Simulation summary

K2SnBr4 (C2/m), (110) surface, 8.1 Å film by r2SCAN+D3(BJ)-ATM -> ionization potential (IP) 6.16 eV
Fe9AlGa2 (P-3m1) by HSE03 -> magnetization M 2.11 μB per atom